First-principles data

Calculations on bcc Fe (space group Im-3m) with DFT (r2SCAN) yield a cell length a of 2.867 Å. Experiment gives Fe (Im-3m) a = 2.86 Å.
With DFT (r2SCAN), we obtain for Si incorporated on the C sublattice (next to 2 Ta and 4 Ti) in Ti5Ta3C4 (space group No. 8) (1 in every 8 substituted) a cell length a of 10.73 Å, a b-axis lattice constant of 6.115 Å, a c of 6.150 Å, an average nearest-neighbor distance at the 6-coordinate dopant site of 2.356 Å and a per-atom volume change ΔV/V_0 of 4.388 %.
With DFT (r2SCAN), we obtain for Cu incorporated on the Zn sublattice in NaZnSeH (space group No. 166) (1 in every 8 substituted) a cell length a of 3.981 Å, a c of 31.61 Å, an average distance from the dopant site to its nearest neighbor of 1.532 Å and a per-atom volume change ΔV/V_0 of -0.999 %.
Calculations on Sc incorporated on the Zr sublattice in Zr2Zn3Al3 (space group No. 47) (1 in every 8 substituted) with DFT (r2SCAN) yield a cell length a of 4.051 Å, a b-axis lattice constant of 4.076 Å, a c of 8.053 Å, an average nearest-neighbor distance at the 12-coordinate dopant site of 2.861 Å and a per-atom volume change ΔV/V_0 of 0.022 %.
Calculations on MgNi6In5 (space group No. 12) with DFT (r2SCAN) yield a cell length a of 13.84 Å, a b-axis lattice constant of 6.195 Å, a c of 4.384 Å, a density of 8.837 g/cm3, a nearest-neighbor distance averaged over all atoms of 2.653 Å and a conventional unit cell angle β of 108.1 °.
Calculations on Sn incorporated on the Mn sublattice in MnNiF6 (space group No. 148) (1 in every 4 substituted) with DFT (r2SCAN) yield a cell length a of 4.946 Å, a c of 13.34 Å, an average nearest-neighbor distance at the 6-coordinate dopant site of 1.964 Å and a per-atom volume change ΔV/V_0 of 3.186 %.
With DFT (r2SCAN), we obtain for NbMnPd14 (space group P4/mmm) a cell length a of 5.551 Å and a c of 7.796 Å.
With DFT (PBEsol), we obtain for UPd2S4 (space group No. 15) a cell length a of 9.360 Å, a b-axis lattice constant of 11.74 Å and a c of 6.621 Å.
Calculations on W incorporated on the Mo sublattice in A15 Mo3Ge (space group No. 223) (8.33% W-doped) with DFT (r2SCAN) yield a cell length a of 4.936 Å, an average nearest-neighbor distance at the 14-coordinate dopant site of 2.866 Å and a per-atom volume change ΔV/V_0 of 0.078 %.
Calculations on CsCaSbCl6 (space group No. 149) with DFT (r2SCAN) yield a cell length a of 7.069 Å and a c of 7.680 Å.
Calculations on LaZrGe (space group No. 129) with DFT (r2SCAN) yield a cell length a of 4.313 Å and a c of 8.301 Å.
With DFT (r2SCAN), we obtain for Ru incorporated on the vanadium sublattice in VO2(R) (12.5% Ru-doped) (remark: doubtful) a cell length a of 4.569 Å, a c of 2.825 Å, an average nearest-neighbor distance at the 6-coordinate dopant site of 1.996 Å and a per-atom volume change ΔV/V_0 of 1.100 %.
Calculations on CaLaFe2O6 (space group No. 31) with DFT (r2SCAN) yield a cell length a of 7.674 Å, a b-axis lattice constant of 5.450 Å and a c of 5.432 Å.
With DFT (r2SCAN), we obtain for Y incorporated on the La sublattice (9-fold site) in La4NiGa3 (space group No. 25) (1 in every 16 substituted) a cell length a of 4.311 Å, a b-axis lattice constant of 4.573 Å, a c of 10.63 Å, an average nearest-neighbor distance at the 9-coordinate dopant site of 3.210 Å and a per-atom volume change ΔV/V_0 of -0.946 %.
With DFT (PBEsol), we obtain for Co incorporated on the Mn sublattice in Zr2TiMnS6 (space group No. 146) (1 in every 4 substituted) a cell length a of 6.126 Å, a c of 17.35 Å, an average nearest-neighbor distance at the 6-coordinate dopant site of 2.430 Å and a per-atom volume change ΔV/V_0 of -0.851 %.
With DFT (r2SCAN), we obtain for Ta2NbRu (space group Fm-3m) a cell length a of 6.423 Å, a density of 13.93 g/cm3, a nearest-neighbor distance averaged over all atoms of 2.781 Å and a min. internuclear distance of 2.781 Å.